When the reaction O-H* + MoO2Cl2 → O-MoO2Cl* + HCl at a full inhibitor layer of ethanol (bound by EtOH + OH* → C2H5O* + H2O; 3.4 per nm²) on a-SiO2 with an OH site density of 4.1 sites/nm² (1.45 nm² supercell) is calculated with r2SCAN+rVV10 (remark: not checked against measurements; one patch of a glass that a learned potential made; the slab has a lower form), the transition-state energy relative to the separated reactants is 0.62 eV, the E_a from the adsorbed state is 1.19 eV, the reaction energy from the separated reactants to the adsorbed products is 0.11 eV and the reaction energy from the separated reactants to the separated products is 0.07 eV.